Simulation summary

tetragonal Be1 O4 Zn3 (space group I4̄2m)
functional: DFT (PBEsol)
static dielectric constant κ: 9.4

monoclinic Cu₂SiS₃ (space group Cc)
functional: DFT (r2SCAN)
static dielectric constant κ: 9.7

orthorhombic Au4 Rb4 S3 Se1 (space group Imm2)
functional: DFT (r2SCAN)
effective mass of electrons: 0.41 m_0

tetragonal Ga1 Ru1 Sr1 (space group P4/nmm)
functional: DFT (PBEsol)
lowest zone-center optical phonon frequency (negative if imaginary): 89.79 cm-1
phonon resistivity ρph perpendicular to c at T = 300 K: 40.85 μΩ cm
phonon-limited resistivity along the c axis at 300 K: 95.28 μΩ cm
EPC constant λ: 0.427
electron mean free path (EMFP) at 300 K: 4.087 nm

Zr2MoPd (space group P4/mmm)
functional: hybrid DFT (HSE06)
electronic density of states near the Fermi level (within about 0.2 eV): 0.532 states/eV per atom
Fermi-surface average of vF: 3.988 10⁵ m/s

AuSnBi (space group F-43m)
functional: sX-LDA
computed energy gap: 0.00 eV

orthorhombic Nb1 Pd4 Ti1 (space group Cmmm)
functional: SOGGA
cell volume per atom: 15.1 A^3/atom

tetragonal magnesium dicarbide (space group P4₂/mnm), +1% biaxial strain in (001), no Poisson relaxation
functional: HSE06+BSE
EB of the lowest-lying direct exciton: 0.459 eV
BSE refractive index at 589 nm: 2.096

hexagonal Au5 Y1 (space group P6/mmm)
functional: vdW-DF-cx
remark: doubtful: it includes the strain energy of another functional's geometry
enthalpy of formation: -0.36 eV/atom

orthorhombic Ba4 S1 Se3 (space group Cmmm), +1.2% equibiaxial strain in (100)
functional: DFT (r2SCAN)
cell volume per atom: 36.4 A^3/atom

PtNi5 (space group P-6m2), on the lattice of CoNi5
functional: OFR2
computed energy gap: 0.00 eV

LiGaSeS (space group I212121), -1.5% biaxial strain in the (001) plane
functional: hybrid DFT (HSE06)
lowest zone-center optical phonon frequency (negative if imaginary): 90.30 cm-1